With DFT (PBEsol), we obtain for MoSnSi (molybdenum tin silicide) in P3212 a C33 of 339.1 GPa and a C44 of 102.8 GPa.
With DFT (PBE), we obtain for trirutile Li2TiF6 (in the Li2MnF6 lattice) a C33 of 110.0 GPa, a C44 of 29.24 GPa, a Hill-averaged Poisson ratio of 0.278, a longitudinal sound speed in the polycrystalline material of 5.763 km s⁻¹, a transverse wave speed cT in a polycrystalline solid of 3.198 km s⁻¹ and a Debye temperature ΘD from the average sound velocity of 480.4 K.
With PBE+D3(BJ), we obtain for CdSnO2 (cadmium tin oxide) in I4mm a C33 of 159.3 GPa, a C44 of 17.65 GPa and a Hill-averaged Poisson ratio of 0.397.
With DFT-LDA, we obtain for GaAlP2 in P3m1 (on the lattice of GaAlAs2) a C33 of 135.3 GPa, a C44 of 40.00 GPa, a Hill-averaged Poisson ratio of 0.155, a longitudinal sound speed in the polycrystalline material of 6.238 km s⁻¹, a transverse wave speed cT in a polycrystalline solid of 3.986 km s⁻¹ and a Debye temperature ΘD from the average sound velocity of 463.6 K.
With DFT-LDA, we obtain for HfS2 in P-3m1 (on the lattice of HfSe2) a C33 of 4.39 GPa and a C44 of 5.04 GPa.
Calculations on Na2Ag2SeTe in P4mm with PBE+D3 yield a C33 of 61.53 GPa, a C44 of 16.32 GPa, a Hill-averaged Poisson ratio of 0.309, a longitudinal sound speed in the polycrystalline material of 3.308 km s⁻¹, a transverse wave speed cT in a polycrystalline solid of 1.739 km s⁻¹ and a Debye temperature ΘD from the average sound velocity of 202.4 K.
With DFT (PBE), we obtain for Ga3P2As in P3m1 a C33 of 151.2 GPa, a C44 of 42.18 GPa, a Hill-averaged Poisson ratio of 0.225, a Vickers hardness HV from an empirical formula of 7.159 GPa, a longitudinal sound speed in the polycrystalline material of 5.513 km s⁻¹ and a transverse wave speed cT in a polycrystalline solid of 3.283 km s⁻¹.
With PW91, we obtain for LaH2F in P6/mmm a C33 of 223.6 GPa and a C44 of 4.73 GPa.